When Ta3SiC [Cmcm] is calculated with HSE06, the density of states within about 0.2 eV of the Fermi energy is 0.320 states/eV per atom. When CaCu6Ge2 [P4/mmm] is calculated with BLYP, the density of states within about 0.2 eV of the Fermi energy is 0.284 states/eV per atom. We ran WC on ordered Nb0.75Ta0.25Ti [P4/mmm] (same cell size and shape as Nb3TaMo4) and found that its density of states within about 0.2 eV of the Fermi energy is 1.878 states/eV per atom. When AgCu [P4/mmm] is calculated with GGA-PBEsol, the density of states within about 0.2 eV of the Fermi energy is 0.287 states/eV per atom and the avg. Fermi velocity v_F is 10.01 10⁵ m/s. When Fe2AgGa3 [P4/mmm] is calculated with HSE06 (remark: doubtful: it relaxed to a cell whose proportions differ from the given one's by over 8%), the density of states within about 0.2 eV of the Fermi energy is 0.245 states/eV per atom, the spin polarization near the Fermi level is -6.16 % and the maximum local spin moment is 2.742 Bohr magnetons. When TaNiB [Cmcm] is calculated with GGA-PBEsol, the density of states within about 0.2 eV of the Fermi energy is 0.347 states/eV per atom. When TiZn2Al5 [C2/m] ((010) plane strained biaxially by +1%) is calculated with GGA-PBEsol, the density of states within about 0.2 eV of the Fermi energy is 0.345 states/eV per atom, the strain energy per atom is 1.832 meV/atom and the mean in-plane stress σ_∥ (positive = tensile) is 1.799 GPa. We ran LAK on Mg7In [P-6m2] and found that its density of states within about 0.2 eV of the Fermi energy is 0.378 states/eV per atom. We ran r²SCAN on InAlNSb [P3m1] and found that its density of states within about 0.2 eV of the Fermi energy is 0.267 states/eV per atom. We ran r²SCAN on Pt2ZnGe2 [P-3m1] and found that its density of states within about 0.2 eV of the Fermi energy is 0.392 states/eV per atom. We ran AM05 on Hf2Al2C3 [C2/m] and found that its density of states within about 0.2 eV of the Fermi energy is 0.288 states/eV per atom. When ordered CdS0.25Se0.5Te0.25 [P4/mmm] is calculated with GGA-PBEsol, the density of states within about 0.2 eV of the Fermi energy is 0.201 states/eV per atom, the Hill shear modulus is 30.86 GPa, the VRH Young's modulus is 80.27 GPa, the stiffness matrix element C11 is 107.8 GPa, the stiffness matrix element C12 is 54.98 GPa and the stiffness matrix element C13 is 41.00 GPa. When Fe2ZnSi [P4/mmm] is calculated with WC, the density of states within about 0.2 eV of the Fermi energy is 0.894 states/eV per atom, the avg. Fermi velocity v_F is 2.831 10⁵ m/s, the spin polarization near the Fermi level is -65.88 % and the maximum local spin moment is 0.696 Bohr magnetons. We ran OFR2 on MnRh2Ga [Fm-3m] and found that its density of states within about 0.2 eV of the Fermi energy is 0.629 states/eV per atom, its avg. Fermi velocity v_F is 2.350 10⁵ m/s, its spin polarization near the Fermi level is 81.79 % and its maximum local spin moment is 3.496 Bohr magnetons. We ran GGA-PBEsol on Nb6Si2BC [C2/m] and found that its density of states within about 0.2 eV of the Fermi energy is 0.404 states/eV per atom. We ran HSE06 on HgInAs [C2/m] (+2.4% strain applied along the [001] axis) and found that its density of states within about 0.2 eV of the Fermi energy is 0.316 states/eV per atom. When PdO2F [C222_1] is calculated with HSE06, the density of states within about 0.2 eV of the Fermi energy is 0.416 states/eV per atom. When TiSnSSe3 [Cm] is calculated with HSE06, the density of states within about 0.2 eV of the Fermi energy is 0.131 states/eV per atom. When Ir5CuAl4 [P4/mmm] (-1.5% biaxial strain in the (001) plane, other dimensions held) is calculated with r²SCAN, the density of states within about 0.2 eV of the Fermi energy is 0.237 states/eV per atom, the strain energy per atom is 11.57 meV/atom and the mean in-plane stress σ_∥ (positive = tensile) is -9.533 GPa. When Hf2Zr2C3O [R-3m] (pressure: 15 GPa) is calculated with HSE06, the density of states within about 0.2 eV of the Fermi energy is 0.221 states/eV per atom, the Hill shear modulus is 197.1 GPa, the VRH Young's modulus is 482.8 GPa, the stiffness matrix element C11 is 563.2 GPa, the stiffness matrix element C12 is 145.8 GPa and the stiffness matrix element C13 is 179.8 GPa. When Au3Cu [Pmmn] is calculated with HSE06, the density of states within about 0.2 eV of the Fermi energy is 0.261 states/eV per atom and the ΔE relative to Pm-3m is 18.46 meV/atom. We ran r²SCAN on NbRu8 [I4/mmm] and found that its density of states within about 0.2 eV of the Fermi energy is 1.106 states/eV per atom. We ran r²SCAN on Hf2TaS5Te [P3m1] ((0001) plane strained biaxially by +1.6%, remaining dimensions unchanged) and found that its density of states within about 0.2 eV of the Fermi energy is 0.359 states/eV per atom. When rock-salt yttrium monoselenide (pressure: 3 GPa) is calculated with r²SCAN, the density of states within about 0.2 eV of the Fermi energy is 0.471 states/eV per atom and the avg. Fermi velocity v_F is 8.874 10⁵ m/s.